First-principles data

According to HSE, the S_O–Cu_Zn center in ZnO (charge +1, spin 1, about Cs symmetry, nucleus: O with 4 Zn at 1.95 to 1.98 Å, 5.34 Å from the atom with the most spin, mean of 2 alike) has an isotropic ¹⁷O HFCC of -2.90 MHz, an anisotropic ¹⁷O hyperfine coupling constant b (A∥ = a + 2b) of -1.96 MHz, an e²qQ/h for ¹⁷O of -0.57 MHz, an electric field gradient asymmetry parameter of 0.06, a net unpaired spin inside the atomic Voronoi polyhedron of 0.022 electrons and a site-projected net spin of s character (PAW sphere) of 0.001 electrons.
According to HSE, ordinary Zn–O bond in the vicinity of the interface of amorphous Al₂O₃ on amorphous In₃GaZn₂O₈ (0.6 Å into the amorphous In3GaZn2O8 from interface 2, total charge 0, reaction: Zn-O + H2 → Zn-H + H-O) (remark: one path at one site in one model; may include a change elsewhere in the stack; the top is that of the reactants' approach, before the bond breaks; the reactants have a lower arrangement; not checked against measurements) has a barrier for the forward reaction of 0.19 eV.